First-principles data

LDA gives Ti2MoNi (P4/mmm) (remark: doubtful) a mean carrier speed at the Fermi energy of 2.788 10⁵ m/s.

r2SCAN predicts that AgAuIn2Te8 (P-1) has a DOS near E_F (about ±0.4 eV) of 0.385 states/eV per atom, an arithmetic mean of the Voigt and Reuss shear moduli of 14.06 GPa, a Hill-averaged Young's modulus of 36.41 GPa, a Poisson's ratio from the Hill-averaged bulk and shear moduli of 0.295, a polycrystalline longitudinal elastic wave velocity v_l of 2.615 km/s and a polycrystalline shear wave velocity of 1.411 km/s.

HSE06 gives HfZrAl (P63/mmc) a volume of 20 Å^3/atom.

PET-OMat-S+D3(BJ) (machine-learned potential) predicts that Mg3CdTi4N8 (P1) has an enthalpy of formation of -1.2 eV/atom.

PBEsol gives ZrAuAl (F-43m) an arithmetic mean of the Voigt and Reuss shear moduli of 57.43 GPa, a Hill-averaged Young's modulus of 149.9 GPa, a single-crystal elastic constant C11 of 192.0 GPa, a single-crystal elastic constant C12 of 96.65 GPa, a single-crystal elastic constant C44 of 65.04 GPa and a Poisson's ratio from the Hill-averaged bulk and shear moduli of 0.305.

HSE12s+SOC gives a (0001) slab of InSn3 (~11 Å thick, outermost In replaced by Ga) a work function φ of 4.2 eV.

PBEsol predicts that a ZrRhAs(110) slab (F-43m) (d_slab = 8.5 Å) has an ionisation energy of 4.0 eV.

PBEsol gives a MgZrTiO5(100) slab (C2/m) (d_slab = 10.0 Å) an electron affinity χ of 4.5 eV.

PET-OMat-S (machine-learned potential) predicts that Cu3AuAg2Zn8 (Pm) (remark: doubtful) has an energy of mixing ΔE_mix (reference states: Au2AgZn4 and Cu2AgZn4, both in space group R-3m) of 9.434 meV per atom.

r2SCAN gives Ca2SiSe4 (Cmmm) a bulk modulus K of 44 GPa.

PBEsol predicts that BaSr2Mg2As4 (C2/m) has an energy of mixing ΔE_mix (reference states: Ba3Mg2As4 and Sr3Mg2As4, both in space group C2/m) of 18.67 meV per atom.

PBEsol predicts that a scheelite gadolinium orthoniobate(101) slab (d_slab = 14.2 Å) has a maximum site-projected spin moment of 6.881 Bohr magnetons.

r2SCAN predicts that a neutral hafnium vacancy in HfZrNb2N4 (P-6m2) (supercell size: 32 atoms) has a DOS near E_F (about ±0.4 eV) of 0.300 states/eV per atom.

HSEsol+SOC gives V2Ir3Al (P4/mmm) a calculated E_gap of 0.0 eV.

r²SCAN+D3(BJ)-ATM gives Sr2ZnNBi (P21/m) a volume of 25 Å^3/atom.

PBEsol predicts that Co substituting for Pt in ZrPtIn (F-43m) (1 in 8) (remark: doubtful: the average over energy may be far from the value at the Fermi level itself, and can even change the other way) has a DOS near E_F (about ±0.4 eV) of 1.222 states/eV per atom.

r2SCAN gives Ta4ReWMn2 (Pmm2) a DOS near E_F (about ±0.4 eV) of 0.446 states/eV per atom, an arithmetic mean of the Voigt and Reuss shear moduli of 120.7 GPa, a Hill-averaged Young's modulus of 313.8 GPa, an energy of mixing ΔE_mix (reference states: Ta2WMn and Ta2ReMn, both in space group Pmma) of -0.614 meV per atom, a Poisson's ratio from the Hill-averaged bulk and shear moduli of 0.300 and a polycrystalline longitudinal elastic wave velocity v_l of 5.102 km/s.

LDA+U predicts that VMoF6 (R-3) (remark: doubtful) has an effective mass of electrons of 1.36 m0.

HSE06+D3 predicts that NaAgTeI6 (R3) has an effective mass of electrons of 2.35 m0.

r2SCAN gives S substituting for P in CsRbAuP (P21/m) (1 in 8) a calculated widest DOS gap near the Fermi level E_F of 0.960 eV and a calculated ε(lowest unoccupied) − ε(highest occupied) of 0.000 eV.

r2SCAN gives a La3Cr2N6(101) slab (I4/mmm) (d_slab = 7.5 Å) (remark: doubtful) a work function φ of 3.6 eV.

OFR2 predicts that TiCo4Cu (F-43m) (remark: doubtful) has a DOS near E_F (about ±0.4 eV) of 1.068 states/eV per atom, a spin polarisation of the electronic states near the Fermi level of -57.81 % and a maximum site-projected spin moment of 1.420 Bohr magnetons.

rVV10 gives a neutral sulfur vacancy in Pt3TeSSe4 (P3m1) (supercell size: 36 atoms) a DOS near E_F (about ±0.4 eV) of 0.324 states/eV per atom.

MACE-MPA-0+D3(BJ) (machine-learned potential) predicts that IrPS3Se (C2/m) has a bulk modulus K of 41 GPa.